## bixbyite indium oxide [Ia-3, #206], Ti_In-Zn_In complex, charge +1, spin 1/2, on the In site with 6 O at a mean 2.19 Å and the In site with 6 O at a mean 2.19 Å, about C1 symmetry, nucleus: In with 6 O at 2.15 to 2.19 Å, 2.16 Å from the atom with the most spin
DD-PBE0 on HSE06 geometries results
remark: a lower, rearranged state exists
¹¹⁵In nuclear quadrupole coupling constant: -97.0 MHz
spin-up minus spin-down electron count in the atom's Voronoi cell: -0.009 electrons